DFT results

The (0001) surface of Ba2CaC6O6N6 (R-3) (ending in Ba over C3O3N3, from the bulk band edges) was studied in DFT-r2SCAN, where its IP equals 6.1 eV.